{"compound": "Si₃CS₈", "space_group": "C2, #5", "method": "PBEsol", "electron effective mass [electron masses]": 0.92}
{"compound": "KClF₆", "space_group": "R3̄m, #166", "system": "ε_biax = +1.6% in the (112̄0) plane", "method": "HSE06", "calculated smallest direct gap [eV]": 4.558, "energy relative to the unstrained cell [meV/atom]": 0.083, "mean in-plane stress, positive in tension [GPa]": 0.427}
{"compound": "Bi2O3", "space_group": "P-421c", "method": "PBEsol", "shear modulus (Hill average) [GPa]": 29.52, "Young's modulus (Hill average) [GPa]": 66.10, "elastic constant C11 [GPa]": 55.23, "elastic constant C12 [GPa]": 12.87, "elastic constant C13 [GPa]": 10.73, "experiment": "Bi2O3 (β (tetragonal)): Young's modulus 90 GPa (490 nm film on fused quartz, (021) oriented, nanoindentation)"}
{"compound": "CuSnZn2O4", "space_group": "P2/m", "method": "PBEsol+D3(BJ)", "density of states within about 0.2 eV of the Fermi level [states/eV per atom]": 0.162}
{"compound": "In₂GaAl₂BAs₆", "space_group": "P1, #1", "system": "P1 site ordering, fraction of unlike pairs = 60%", "method": "r2SCAN", "formation energy [eV per atom]": -0.31}
{"compound": "Co₄AgPd", "space_group": "P4/mmm, #123", "method": "r2SCAN", "density [g/cm³]": 9.795, "mean distance to the nearest neighbour [Å]": 2.493, "lattice constant a [Å]": 2.632, "lattice constant c [Å]": 11.01, "mean distance from the Pd site to its 12 nearest neighbours [Å]": 2.647}
{"compound": "Ag₃AsS₃Te", "space_group": "R3m, #160", "method": "PBEsol", "hole mass (harmonic mean over directions) [m_e]": 0.800}
{"compound": "gahnite (zinc aluminate)", "system": "ε_biax = +3.6% in the (111) plane", "method": "r2SCAN", "calculated band gap [eV]": 4.04}
{"compound": "ZrP₂O₆Cl₂", "space_group": "P3̄m1, #164", "method": "r2SCAN+D3(BJ)", "volume [Å³ per atom]": 15.8}
{"compound": "Mn2Rh3Ge", "space_group": "P-3m1", "method": "rVV10", "bulk modulus [GPa]": 184}
{"compound": "ordered Sn₀.₅Ge₁.₅C", "space_group": "P3m1, #156", "method": "HSE06", "remark": "doubtful: it includes the strain energy of another functional's geometry", "formation energy [eV per atom]": 0.68}
{"compound": "Mg₃PbSe₂Te₂", "space_group": "Fmm2, #42", "method": "r2SCAN", "density [g/cm³]": 4.433, "mean distance to the nearest neighbour [Å]": 2.682, "lattice constant a [Å]": 8.777, "lattice constant b [Å]": 9.708, "lattice constant c [Å]": 12.19, "mean distance from the Mg site to its 6 nearest neighbours [Å]": 3.211}